With RPBE//rev-vdW-DF2, we obtain for the reaction CHNH* → HCN* + H* on Si-terminated ZrSi2(021) (axes c < a < b) an activation energy (Ea) relative to the adsorbed reactant state of 1.29 eV.
With r²SCAN+rVV10, we obtain for the etch step (*CH2)SiF2(CH3) + HF(g) + NH3(g) → *CH3 + NH3(g) + SiF3(CH3)(g) (HF breaking the last Si-C back bond, with NH3 as the proton's relay) on α-cristobalite SiO₂(101) slab terminated by 4.9 single Si–OH groups per nm² of surface (1.63 nm² surface cell) (remark: the saddle covers only a later part of the step) a zero-point energy correction to the TS energy with respect to the isolated reactants of 0.13 eV.
With r2SCAN meta-GGA, we obtain for interstitial Pt in wurtzite GaN (space group P63mc) (charge 0, atom: Ga with 2 N at 1.84 to 1.86 Å and 1 Pt at 2.20 Å, 2.2 Å from the defect) a ground-state Bader charge of Ga of 1.34 e and a Ga Bader charge variation ΔQ with respect to the perfect lattice of -0.27 e.
Calculations on the germanium–iridium neutral-atom pair in isolation (lowest-lying state found, measured from the free-atom dissociation limit) with scalar-relativistic ωB97M-V (remark: not checked against measurements) yield a pair potential V(r) at r = 0.8 Å of 494.8 eV and a pair potential V(r) at r = 0.9 Å of 301.5 eV.